{"formula": "amorphous Ga-Zn-O with Ga:Zn = 5:1", "case": "O atom (bonded to 3 Ga; 3.45 Å from the defect) at interstitial H (charge -1; as a hydroxyl; nearest metals Zn at 2.5 Å, Ga at 2.5 Å, Ga at 2.6 Å, Ga at 2.6 Å and Ga at 2.8 Å)", "xc": "LAK on r2SCAN geometries", "remark": "such values missed their lab check; a learned potential made the glass; metals trap two of the electrons", "quadrupole coupling C_Q of ¹⁷O [MHz]": 5.11}
{"formula": "amorphous In-Ga-O with In:Ga = 1:2", "case": "O atom (bonded to 1 In and 2 Ga at 1.86 to 2.20 Å), sample 8, generated by quenching, no defect introduced", "xc": "LAK on r2SCAN geometries", "remark": "such values missed their lab check; a learned potential made the glass", "quadrupole coupling C_Q of ¹⁷O [MHz]": 2.65}
{"formula": "amorphous In-Zn oxide (In:Zn = 1:2)", "case": "O atom (bonded to 2 In and 2 Zn; 3.44 Å from the defect) at an O vacancy (charge 0; the missing O was bonded to 4 Zn; nearest metals Zn at 1.4 Å, Zn at 1.6 Å, Zn at 1.7 Å, Zn at 2.3 Å and Zn at 3.1 Å)", "xc": "LAK on r2SCAN geometries", "remark": "such values missed their lab check; a learned potential made the glass", "quadrupole coupling C_Q of ¹⁷O [MHz]": 1.58}
{"formula": "amorphous Ga-Zn-O with Ga:Zn = 1:5", "case": "O atom (bonded to 4 Zn; 3.71 Å from the defect) at interstitial H (charge +1; as a hydroxyl; nearest metals Zn at 2.3 Å, Zn at 2.3 Å, Zn at 2.5 Å, Zn at 2.6 Å and Zn at 2.6 Å)", "xc": "r2SCAN meta-GGA", "remark": "such values missed their lab check; a learned potential made the glass; the sign means little, as η is near 1", "quadrupole coupling C_Q of ¹⁷O [MHz]": -1.56, "field-gradient asymmetry η": 0.94}
{"formula": "a-InGaZnO4 cooled at a rate of 3 × 10¹² K/s", "case": "O atom (bonded to 1 In, 1 Ga and 1 Zn; 3.30 Å from the defect) at an O vacancy with one H 2.1 Å away (charge -1; as H on metal; the missing O was bonded to 2 In, 1 Ga and 1 Zn; the metals nearest to the vacant site are In at 1.3 Å, In at 2.1 Å, Ga at 2.3 Å, Zn at 2.7 Å and Ga at 3.4 Å)", "xc": "HSE06 on r2SCAN geometries", "remark": "such values missed their lab check; a learned potential made the glass; metals trap two of the electrons, and in HSE06 such forms are almost never as stable as charge +1", "quadrupole coupling C_Q of ¹⁷O [MHz]": 4.56}
{"formula": "a-InGaZnO (In:Ga:Zn = 3:1:1)", "case": "O atom (of a hydroxyl; neighbours Ga at 1.99 Å (which has 6 O), In at 2.21 Å (5 O), In at 2.51 Å (6 O); H at 0.982 Å; 0.98 Å from the defect) at interstitial H (charge +1; as a hydroxyl; nearest metals Ga at 2.4 Å, In at 2.6 Å, In at 2.7 Å, Zn at 2.8 Å and In at 3.0 Å)", "xc": "LAK on r2SCAN geometries", "remark": "such values missed their lab check; a learned potential made the glass; the sign means little, as η is near 1", "quadrupole coupling C_Q of ¹⁷O [MHz]": -5.41, "field-gradient asymmetry η": 0.93}
{"formula": "amorphous Ga-Zn oxide (Ga:Zn = 2:1)", "case": "O atom (bonded to 2 Ga and 1 Zn; 3.89 Å from the defect) at interstitial H (charge +1; as a hydroxyl; nearest metals Ga at 2.4 Å, Ga at 2.6 Å, Zn at 2.6 Å, Ga at 2.6 Å and Zn at 3.2 Å)", "xc": "r2SCAN meta-GGA", "remark": "such values missed their lab check; a learned potential made the glass", "quadrupole coupling C_Q of ¹⁷O [MHz]": 4.39, "field-gradient asymmetry η": 0.67}
{"formula": "a-InGaZnO (In:Ga:Zn = 2:3:1)", "case": "O atom (bonded to 1 In and 2 Ga; 2.86 Å from the defect) at an O vacancy (charge +2; the missing O was bonded to 2 In and 2 Ga; nearest metals Ga at 2.2 Å, In at 2.4 Å, In at 2.5 Å, Ga at 3.0 Å and Ga at 3.3 Å)", "xc": "HSE06 on r2SCAN geometries", "remark": "such values missed their lab check; a learned potential made the glass", "quadrupole coupling C_Q of ¹⁷O [MHz]": 5.96}
{"formula": "amorphous In-Ga oxide (In:Ga = 1:5)", "case": "O atom (bonded to 1 In and 2 Ga at 1.80 to 2.17 Å), defect-free, quenched sample 4", "xc": "r2SCAN with semicore states", "remark": "such values missed their lab check; a learned potential made the glass", "quadrupole coupling C_Q of ¹⁷O [MHz]": -4.61}
{"formula": "a-InGaZnO (In:Ga:Zn = 1:4:1)", "case": "O atom (bonded to 1 In, 1 Ga and 2 Zn; 3.13 Å from the defect) at an O vacancy (charge +2; the missing O was bonded to 1 In, 1 Ga and 1 Zn; nearest metals Ga at 2.0 Å, Zn at 2.3 Å, In at 2.8 Å, Ga at 3.1 Å and Zn at 3.1 Å)", "xc": "LAK on r2SCAN geometries", "remark": "such values missed their lab check; a learned potential made the glass; includes a lasting rearrangement of the glass", "quadrupole coupling C_Q of ¹⁷O [MHz]": 0.70}
{"formula": "amorphous In-Ga-O with In:Ga = 3:1", "case": "O atom (bonded to 2 In and 1 Ga; 2.80 Å from the defect) at interstitial H (charge -1; as H on metal; nearest metals Ga at 1.7 Å, In at 2.3 Å, Ga at 2.9 Å, Ga at 3.2 Å and In at 3.3 Å)", "xc": "r2SCAN meta-GGA", "remark": "such values missed their lab check; a learned potential made the glass; usually not the lowest form at this charge", "quadrupole coupling C_Q of ¹⁷O [MHz]": 5.64, "field-gradient asymmetry η": 0.18}
{"formula": "a-InGaZnO (In:Ga:Zn = 1:2:1)", "case": "O atom (bonded to 2 Ga and 1 Zn at 1.82 to 1.96 Å), sample 5, generated by quenching, no defect introduced", "xc": "LAK on r2SCAN geometries", "remark": "such values missed their lab check; a learned potential made the glass; the sign means little, as η is near 1", "quadrupole coupling C_Q of ¹⁷O [MHz]": -4.01}
{"formula": "a-InGaZnO (In:Ga:Zn = 1:1:2)", "case": "O atom (bonded to 1 In, 1 Ga and 2 Zn; 2.65 Å from the defect) at interstitial H (charge -1; as a hydroxyl; nearest metals Ga at 2.3 Å, Ga at 2.4 Å, In at 2.8 Å, In at 2.8 Å and Zn at 2.9 Å)", "xc": "HSE06 on r2SCAN geometries", "remark": "such values missed their lab check; a learned potential made the glass; it may ionize in a larger cell; metals trap two of the electrons, and in HSE06 such forms are almost never as stable as charge +1; includes a lasting rearrangement of the glass", "quadrupole coupling C_Q of ¹⁷O [MHz]": -2.40}
{"formula": "amorphous In-Ga-O with In:Ga = 2:1", "case": "O atom (bonded to 4 In; 3.16 Å from the defect) at an O vacancy holding two H (charge +2; as one H on metal and a hydroxyl; the missing O was bonded to 4 In; nearest metals In at 2.1 Å, In at 2.2 Å, In at 2.5 Å, In at 2.6 Å and Ga at 3.6 Å)", "xc": "HSE06 on r2SCAN geometries", "remark": "such values missed their lab check; a learned potential made the glass", "quadrupole coupling C_Q of ¹⁷O [MHz]": 3.04}
{"formula": "non-crystalline In2O3", "case": "O atom (bonded to 4 In; 3.28 Å from the defect) at an O vacancy (charge 0; the missing O was bonded to 4 In; nearest metals In at 1.8 Å, In at 1.9 Å, In at 2.2 Å, In at 2.9 Å and In at 3.5 Å)", "xc": "LAK on r2SCAN geometries", "remark": "such values missed their lab check; a learned potential made the glass; it may ionize in a larger cell", "quadrupole coupling C_Q of ¹⁷O [MHz]": 2.54}
{"formula": "amorphous In-Ga-O with In:Ga = 1:1", "case": "O atom (bonded to 4 In; 2.94 Å from the defect) at an O vacancy holding one H (charge -1; as H on metal; the missing O was bonded to 2 In and 1 Ga; nearest metals Ga at 1.9 Å, In at 2.3 Å, In at 2.5 Å, In at 3.6 Å and Ga at 3.7 Å)", "xc": "HSE06 on r2SCAN geometries", "remark": "such values missed their lab check; a learned potential made the glass; it may ionize in a larger cell; metals trap two of the electrons, and in HSE06 such forms are almost never as stable as charge +1; the sign means little, as η is near 1", "quadrupole coupling C_Q of ¹⁷O [MHz]": -1.84}